According to r²SCAN, LaRh3Zn2 [P6/mmm] has a Zn 3d orbital occupancy per atom of 9.9 and a centroid of the occupied Zn 3d PDOS (EF = 0) of -7.13 eV.

At the r²SCAN level, Ba6La2Ga4O15 [Cc] shows a Ga 4s orbital occupancy per atom of 0.5, a Ga 4s-band center vs. VBM (occupied states) of -4.95 eV, a Ga 4p orbital occupancy per atom of 0.8, a Ga 4p-band center vs. VBM (occupied states) of -2.75 eV, an O 2p orbital occupancy per atom of 5.1 and an O 2p-band center vs. VBM (occupied states) of -1.49 eV.

At the r²SCAN level, DyNi2Ge2 [I4/mmm] shows a Ge 4p orbital occupancy per atom of 3.1 and a centroid of the occupied Ge 4p PDOS (EF = 0) of -3.64 eV.

According to r2SCAN+rVV10, C3H9N9O [P21] has a N 2p orbital occupancy per atom of 3.7 and a N 2p-band center vs. VBM (occupied states) of -5.00 eV.

At the r²SCAN level, La2Ag2In3 [Cmcm] shows a La 5d orbital occupancy per atom of 2.1, a centroid of the occupied La 5d PDOS (EF = 0) of -1.65 eV, a La 4f orbital occupancy per atom of 0.1, a centroid of the occupied La 4f PDOS (EF = 0) of -1.10 eV, an Ag 4d orbital occupancy per atom of 9.7 and a centroid of the occupied Ag 4d PDOS (EF = 0) of -4.83 eV.

At the r2SCAN+rVV10 level, Sb3O2S2 [C2/m] shows a Sb 5s orbital occupancy per atom of 1.7, a centroid of the occupied Sb 5s PDOS (EF = 0) of -7.96 eV, a Sb 5p orbital occupancy per atom of 1.9, a centroid of the occupied Sb 5p PDOS (EF = 0) of -3.90 eV, an O 2p orbital occupancy per atom of 5.0 and a centroid of the occupied O 2p PDOS (EF = 0) of -4.35 eV.

At the r2SCAN+rVV10 level, C14H13NO6Zn [P-1] shows a C 2p orbital occupancy per atom of 2.7, a C 2p-band center vs. VBM (occupied states) of -4.52 eV, an O 2p orbital occupancy per atom of 4.9 and an O 2p-band center vs. VBM (occupied states) of -3.18 eV.

According to r²SCAN, CaInAl [Pnma] has an In 5s orbital occupancy per atom of 1.2, a centroid of the occupied In 5s PDOS (EF = 0) of -6.29 eV, an In 5p orbital occupancy per atom of 2.7, a centroid of the occupied In 5p PDOS (EF = 0) of -2.73 eV, an Al 3p orbital occupancy per atom of 2.5 and a centroid of the occupied Al 3p PDOS (EF = 0) of -2.90 eV.

At the r²SCAN level, Sr2Cu3InGe4 [P-4m2] shows a Cu 3d orbital occupancy per atom of 9.7, a centroid of the occupied Cu 3d PDOS (EF = 0) of -3.24 eV, an In 5s orbital occupancy per atom of 1.0, a centroid of the occupied In 5s PDOS (EF = 0) of -6.68 eV, an In 5p orbital occupancy per atom of 2.2 and a centroid of the occupied In 5p PDOS (EF = 0) of -4.27 eV.

According to r²SCAN, Rb3CdB5O10 [P21/c] has a Rb 4p orbital occupancy per atom of 6.0, a Rb 4p-band center vs. VBM (occupied states) of -8.78 eV, a Cd 4d orbital occupancy per atom of 9.9, a Cd 4d-band center vs. VBM (occupied states) of -6.00 eV, a B 2p orbital occupancy per atom of 1.1 and a B 2p-band center vs. VBM (occupied states) of -4.67 eV.

At the r²SCAN level, YPtAl11 [C2/m] shows an Y 4d orbital occupancy per atom of 2.2, a centroid of the occupied Y 4d PDOS (EF = 0) of -2.64 eV, a Pt 5d orbital occupancy per atom of 9.0, a centroid of the occupied Pt 5d PDOS (EF = 0) of -5.00 eV, an Al 3p orbital occupancy per atom of 2.1 and a centroid of the occupied Al 3p PDOS (EF = 0) of -4.51 eV.

According to r2SCAN+rVV10, C12H18Cl3NO2Si2Ti [P-1] has a Cl 3p orbital occupancy per atom of 5.4 and a Cl 3p-band center vs. VBM (occupied states) of -2.81 eV.

At the r²SCAN level, Ni2RhAl3 [P4/mmm] shows a Ni 3d orbital occupancy per atom of 9.0, a centroid of the occupied Ni 3d PDOS (EF = 0) of -2.40 eV, a Rh 4d orbital occupancy per atom of 8.5, a centroid of the occupied Rh 4d PDOS (EF = 0) of -3.42 eV, an Al 3p orbital occupancy per atom of 2.3 and a centroid of the occupied Al 3p PDOS (EF = 0) of -4.60 eV.

According to r²SCAN, Ag4AuAl [Cmmm] has an Ag 4d orbital occupancy per atom of 9.8, a centroid of the occupied Ag 4d PDOS (EF = 0) of -4.97 eV, an Au 5d orbital occupancy per atom of 9.7, a centroid of the occupied Au 5d PDOS (EF = 0) of -5.03 eV, an Al 3p orbital occupancy per atom of 2.5 and a centroid of the occupied Al 3p PDOS (EF = 0) of -3.91 eV.

At the r²SCAN level, AgNb14O36 [Immm] shows an Ag 4d orbital occupancy per atom of 9.6, a centroid of the occupied Ag 4d PDOS (EF = 0) of -2.60 eV, a Nb 4d orbital occupancy per atom of 2.5, a centroid of the occupied Nb 4d PDOS (EF = 0) of -3.76 eV, an O 2p orbital occupancy per atom of 4.8 and a centroid of the occupied O 2p PDOS (EF = 0) of -2.51 eV.

At the r²SCAN level, ZrAuInGa [Pmmm] shows a Zr 4d orbital occupancy per atom of 3.3, a centroid of the occupied Zr 4d PDOS (EF = 0) of -2.17 eV, an Au 5d orbital occupancy per atom of 9.6, a centroid of the occupied Au 5d PDOS (EF = 0) of -4.99 eV, an In 5s orbital occupancy per atom of 1.1 and a centroid of the occupied In 5s PDOS (EF = 0) of -6.11 eV.

At the r²SCAN level, Zr6B2CS3 [C2/m] shows a Zr 4d orbital occupancy per atom of 2.9, a centroid of the occupied Zr 4d PDOS (EF = 0) of -3.24 eV, a B 2p orbital occupancy per atom of 2.6, a centroid of the occupied B 2p PDOS (EF = 0) of -2.17 eV, a C 2p orbital occupancy per atom of 3.3 and a centroid of the occupied C 2p PDOS (EF = 0) of -3.33 eV.

At the r²SCAN level, BaLaNpO6 [P-31c] shows a Np 6d orbital occupancy per atom of 1.7, a Np 6d-band center vs. VBM (occupied states) of -2.99 eV, a Np 5f orbital occupancy per atom of 3.5, a Np 5f-band center vs. VBM (occupied states) of -1.83 eV, an O 2p orbital occupancy per atom of 4.6 and an O 2p-band center vs. VBM (occupied states) of -1.79 eV.

At the r²SCAN level, La2Pd5Au5 [Pmmm] shows an Au 5d orbital occupancy per atom of 9.7 and a centroid of the occupied Au 5d PDOS (EF = 0) of -4.65 eV.

According to r²SCAN, Sc11Pt4Ga9 [Cmmm] has a Sc 3d orbital occupancy per atom of 1.9, a centroid of the occupied Sc 3d PDOS (EF = 0) of -2.26 eV, a Pt 5d orbital occupancy per atom of 8.9, a centroid of the occupied Pt 5d PDOS (EF = 0) of -4.12 eV, a Ga 4s orbital occupancy per atom of 1.2 and a centroid of the occupied Ga 4s PDOS (EF = 0) of -6.60 eV.

At the r²SCAN level, Au2PtIn [I-4m2] shows an Au 5d orbital occupancy per atom of 9.7, a centroid of the occupied Au 5d PDOS (EF = 0) of -4.89 eV, a Pt 5d orbital occupancy per atom of 9.2, a centroid of the occupied Pt 5d PDOS (EF = 0) of -2.99 eV, an In 5s orbital occupancy per atom of 1.2 and a centroid of the occupied In 5s PDOS (EF = 0) of -6.63 eV.

At the r²SCAN level, HfRh7As2 [I4/mmm] shows an As 4p orbital occupancy per atom of 3.3 and a centroid of the occupied As 4p PDOS (EF = 0) of -5.27 eV.

According to r²SCAN, Pd8Bi [I4/mmm] has a Pd 4d orbital occupancy per atom of 9.3, a centroid of the occupied Pd 4d PDOS (EF = 0) of -2.43 eV, a Bi 6s orbital occupancy per atom of 1.7, a centroid of the occupied Bi 6s PDOS (EF = 0) of -11.43 eV, a Bi 6p orbital occupancy per atom of 2.9 and a centroid of the occupied Bi 6p PDOS (EF = 0) of -4.55 eV.

At the r²SCAN level, TiRh4Zn2Si [P4/mmm] shows a Si 3p orbital occupancy per atom of 2.9 and a centroid of the occupied Si 3p PDOS (EF = 0) of -5.07 eV.

According to r²SCAN, K2ReN3 [Cmcm] has a K 3p orbital occupancy per atom of 6.0, a K 3p-band center vs. VBM (occupied states) of -13.24 eV, a Re 5d orbital occupancy per atom of 4.3, a Re 5d-band center vs. VBM (occupied states) of -4.27 eV, a N 2p orbital occupancy per atom of 4.1 and a N 2p-band center vs. VBM (occupied states) of -2.30 eV.

At the r²SCAN level, FeCoRuAl [F-43m] shows an Al 3p orbital occupancy per atom of 2.4 and a centroid of the occupied Al 3p PDOS (EF = 0) of -3.54 eV.

At the r²SCAN level, LaPtAl [Pnma] shows a La 5d orbital occupancy per atom of 2.2, a centroid of the occupied La 5d PDOS (EF = 0) of -2.80 eV, a La 4f orbital occupancy per atom of 0.2, a centroid of the occupied La 4f PDOS (EF = 0) of -2.30 eV, a Pt 5d orbital occupancy per atom of 8.9 and a centroid of the occupied Pt 5d PDOS (EF = 0) of -3.85 eV.

According to r²SCAN, LaYIrZn [F-43m] has a La 5d orbital occupancy per atom of 2.7, a centroid of the occupied La 5d PDOS (EF = 0) of -2.39 eV, a La 4f orbital occupancy per atom of 0.2, a centroid of the occupied La 4f PDOS (EF = 0) of -1.80 eV, an Y 4d orbital occupancy per atom of 2.1 and a centroid of the occupied Y 4d PDOS (EF = 0) of -2.38 eV.

According to r²SCAN, Sr2Au3Zn4Ga [P-4m2] has a Ga 4p orbital occupancy per atom of 3.2 and a centroid of the occupied Ga 4p PDOS (EF = 0) of -2.58 eV.

According to r²SCAN, tetragonal Ru2Si3 has a Ru 4d orbital occupancy per atom of 7.6, a Ru 4d-band center vs. VBM (occupied states) of -3.19 eV, a Si 3p orbital occupancy per atom of 2.5 and a Si 3p-band center vs. VBM (occupied states) of -4.35 eV.

At the r²SCAN level, Sr2Ir3CuSn4 [P-4m2] shows a Sn 5p orbital occupancy per atom of 2.9 and a centroid of the occupied Sn 5p PDOS (EF = 0) of -3.28 eV.

At the r²SCAN level, La3Pd7B2 [R-3m] shows a B 2p orbital occupancy per atom of 2.4 and a centroid of the occupied B 2p PDOS (EF = 0) of -4.36 eV.